First-principles data

ωB97M-V//ωB97X-D3(BJ) predicts that the Mo(CO) + CO⁺ product channel in the gas-phase dissociation of Mo(CO)₂⁺ (remark: not checked against measurements) has a fragmentation energy at 0 K of 9.19 eV.
r²SCAN+rVV10 predicts that H2 adsorbed on amorphous HfO₂ (6.7 OH nm⁻²) with co-adsorbed MoCl₄ and Cl from MoCl₅ dissociation (surface cell area 1.19 nm²) (remark: one patch of a glass that a learned potential made) has a change in the cell's dipole moment on adsorption (positive if its positive end points outward) of 0.01 e Å, a ZPVE contribution to the adsorption energy of 0.06 eV and an entropy of adsorption in the harmonic approximation at 250 °C and 1 bar of -77 J/(mol K).
optB88-vdW//rev-vdW-DF2 predicts that Ru(acac)3 on Ru(0001) precovered with 15.7 × 10¹⁴ Si atoms/cm² (1.59 nm² cell, acac: acetylacetonate) (remark: the same calculation in rev-vdW-DF2 missed its lab check on clean surfaces; the search may have missed a lower arrangement of the layer; it binds differently on the clean surface) has an adsorption energy difference from the bare surface (positive if weaker) of 1.84 eV.
transition-state theory on PBEsol with r²SCAN+rVV10's prefactor gives a single Ru adatom on monolayer h-BN (remark: the same calculation in r2SCAN+rVV10 missed its lab check on barriers) a jump rate per path along the easiest diffusion direction at 25 °C of 13000 s⁻¹, a jump rate per path along the easiest diffusion direction at 100 °C of 630000 s⁻¹, a jump rate per path along the easiest diffusion direction at 250 °C of 5.3e+07 s⁻¹ and a jump rate per path along the easiest diffusion direction at 400 °C of 6.1e+08 s⁻¹.
r²SCAN gives fcc Rh(100) surface covered by a thin Si₃N₄ layer quenched from the melt (layer coverage 48 nm⁻², mean over 2 configurations, surface supercell area 116 Å²) (remark: a learned potential made the layer) a mean Rh-N bond length between added atoms and substrate of 2.08 Å and a mean Rh-Si bond length between added atoms and substrate of 2.62 Å.
r²SCAN+rVV10 predicts that orthorhombic antipolar Hf₀.₅Zr₀.₅O₂ (space group No. 61, Pbca) containing carbon on 6.25% of its cation sites (zero stress, one Hf₁₅Zr₁₅C₂O₆₄ special quasirandom structure (SQS)) has an effective coordination number of C of 3.0, a mean interatomic distance from C to its bonded neighbors of 1.289 Å, an effective coordination number of Hf of 6.7, a mean interatomic distance from Hf to its bonded neighbors of 2.131 Å, an effective coordination number of Zr of 6.7 and a mean interatomic distance from Zr to its bonded neighbors of 2.141 Å.
optB88-vdW//rev-vdW-DF2 predicts that the reaction TiHF* → TiH* + F* on N/Ti-terminated TiN(100) (remark: the same calculation in rev-vdW-DF2 missed its lab check) has an activation energy from the adsorbed reactant of 1.65 eV.
r²SCAN+rVV10 predicts that Cu2 cluster adsorbed on monolayer MoS₂ (not reacted with the substrate) (remark: this method missed its lab check) has an energy of the heaped or upright form less the flat-lying form of 0.08 eV.
ωB97X-D3(BJ) predicts that gaseous W(OSiH2OSiH2OH)Cl4 has a magnitude of the dipole moment of 5.11 D.
harmonic transition-state theory on RPBE//rev-vdW-DF2 gives the reaction SiCl3OC(CH3)(CHC(CH3)(O))* → SiCl2OC(CH3)(CHC(CH3)(O))* + Cl* on Si-terminated PtSi(011) (axes b < a < c) a log10(k_rev/s⁻¹) at 300 °C, per site at unit coverages of -7.7 and a log10 of the probability of reaction per surface impingement from the gas at 300 °C of -7.7.
r²SCAN gives an O atom (bonded to 4 In; 3.24 Å from the defect) at an O vacancy (charge 0; the missing O was bonded to 1 In, 1 Ga and 1 Zn; nearest metals Ga at 1.5 Å, Zn at 1.7 Å, In at 2.4 Å, Zn at 3.2 Å and In at 3.7 Å) in In-Ga-Zn oxide (amorphous, 5:1:6 metal atomic ratio) (remark: not checked against measurements; a learned potential made the glass; with the core hole its sign may differ) an O 1s binding energy shift in the initial-state approximation, relative to the O mean in the pristine film of -0.14 eV and an initial-state O 1s core-level shift (CLS) from the same atom's binding energy in the pristine structure of 0.03 eV.
ωB97M-V//ωB97X-D3(BJ) gives the gas-phase dissociation SiH3(CH2Ph)⁺ → SiH2(CH2Ph) + H⁺ (remark: not checked against measurements) a fragmentation energy at 0 K of 9.08 eV.
B2GP-PLYP-D3(BJ)//ωB97X-D3(BJ) predicts that the process TaH₂Cl₂(g) + e⁻ → TaH₂Cl(g) + Cl⁺(g) + 2e⁻ (remark: not checked against measurements) has a thermodynamic threshold (T = 0 K) of 17.97 eV.
scalar-relativistic LDA gives an isolated pair of neutral Y and Ir atoms (lowest electronic state found, head-on collision, by centre-of-mass energy) (remark: not checked against measurements; lacks spin-orbit coupling, which matters here) a r_min(E = 1 eV) of 1.636 Å, a r_min(E = 3 eV) of 1.602 Å, a r_min(E = 10 eV) of 1.514 Å, a r_min(E = 30 eV) of 1.371 Å and a r_min(E = 100 eV) of 1.158 Å.
PBEsol + defect scattering theory predicts that a Be substitutional in Al in Fm3̄m has a specific residual resistivity (dilute limit) of 0.170 μΩ cm per at.%.
ωB97M-V//r²SCAN+rVV10 gives SiMe3Cl adsorbed on bare anatase TiO2(101) (0.86 intact molecules per nm²) (remark: not checked against measurements; at best metastable, as a reacted form is lower in r2SCAN+rVV10) an adsorption energy (negative if bound) of -0.80 eV.
r²SCAN + T-matrix and Boltzmann transport predicts that Ca incorporated on the Zn sublattice in ZnInGaO₄ in R3m (ordered cell, neutral defect density 1e20 cm⁻³) (remark: this method missed its lab check; the real, disordered material conducts heat much less well) has an avg. phonon-defect scattering rate (ΔM only, f = 0.5 THz) of 0.00076 ns⁻¹, an avg. phonon-defect scattering rate (ΔM only, f = 1 THz) of 0.013 ns⁻¹, an avg. phonon-defect scattering rate (ΔM only, f = 1.5 THz) of 0.068 ns⁻¹, an avg. phonon-defect scattering rate (ΔM only, f = 2 THz) of 0.27 ns⁻¹, an avg. phonon-defect scattering rate (ΔM only, f = 3 THz) of 3.5 ns⁻¹ and an avg. phonon-defect scattering rate (ΔM only, f = 4 THz) of 10 ns⁻¹.
r²SCAN predicts that B incorporated on the Si sublattice paired with P incorporated on the Si sublattice in alpha-quartz SiO₂ in P3₂21 (charge 0, C1 symmetry, local vibrational mode: the 6th highest of 6, in a phonon gap) has a squared amplitude of the normalized mass-weighted eigenvector on a nearby Si atom (larger value of 2 such atoms) of 0.26, a mode kinetic energy fraction on the defect B of 0.20, a KE(O)/KE(mode) for O at 1.37 Å from defect B (higher ratio of 2 such atoms) of 0.20, a modal KE fraction (nearby Si, lower value of 2) of 0.16 and a fractional contribution to the mode's kinetic energy from the smaller contributor of 2 oxygen atoms 1.37 Å from the defect's boron of 0.11.
optB88-vdW on rev-vdW-DF2 geometries gives an ordered monolayer of the thiol C18H38S (R-SH → RS* + ½ H2, R = octadecyl) on clean copper (111) surface (molecular coverage 5.21 nm⁻², 2 per periodic cell) (remark: this kind of calculation missed its lab check; without the metal adatoms that real thiolates bind; such changes were mostly too negative; noisy by about 0.05 eV) a coating-induced work function change of -1.43 eV.
dielectric-dependent range-separated hybrid r²SCAN gives Mo–Se divacancy in freestanding monolayer 2H-MoSe₂ an upper end of the range of stable charges of 1 e and a most negative stable charge state of -2 e.
PBE0-D3(BJ)/SMD//B3LYP-D4 with no outer waters predicts that the aqueous conversion of [CrF(H2O)5]⁺ (octahedral, quintet) to [CrF(H2O)3]⁺ (square planar, quintet) (mass-balanced with liquid-phase water) (remark: not checked against measurements) has a ΔG° at 25 °C of -6.0 kJ/mol.
CCSD(T)//PBE0-D3(BJ) gives the gas-phase reaction Ru(EtCp)Me(CO)2 + H2 → Ru(EtCp)H(CO)2 + CH4 (remark: not checked against measurements; oxidative addition wasn't searched) a ΔH‡ (298 K), one step, relative to separated reactants of 211.2 kJ/mol.
r²SCAN predicts that interstitial H near the interface of Si4O5N2 on Si(001) (1.3 Å into the Si from interface 1, bonded to 1 Si at charge +1, bonded to 1 Si at charge -1) (remark: one site in one model; includes a wider rearrangement of the stack; not converged with the cell's size; its depth differs with its charge; the same calculation in HSE06 missed its lab check) has a Fermi energy relative to the Si VBM at which charge states +1 and -1 are equally stable of 0.24 eV.
PBEsol on HSE06+D3(BJ) geometries gives an O dangling bond (backed by two Hf) (charge +1; 1.8 Å into the amorphous HfO2 from the interface; nearest its centre are O at 0.0 Å, O at 1.5 Å and Hf at 2.2 Å) in a stack of non-crystalline HfO₂ on top of a single MoS₂ monolayer (remark: atoms' shifts narrowly missed their lab check; one small model of the interface) a defect-induced initial-state ΔE_B(O 1s) for one atom at a distance of 0.0 Å from the defect center of 1.73 eV, a defect-induced initial-state ΔE_B(O 1s) for one atom at a distance of 1.5 Å from the defect center of 2.52 eV, an initial-state ΔBE(Hf 4f) due to the defect (avg. of 2 atoms, 2.2 Å from defect center) of 0.33 eV, a defect-induced initial-state ΔE_B(O 1s) for one atom at a distance of 2.7 Å from the defect center of 0.30 eV, an initial-state ΔBE(O 1s) due to the defect (avg. of 2 atoms, 2.8 Å from defect center) of 0.20 eV and a defect-induced initial-state ΔE_B(Hf 4f) for one atom at a distance of 3.2 Å from the defect center of 0.33 eV.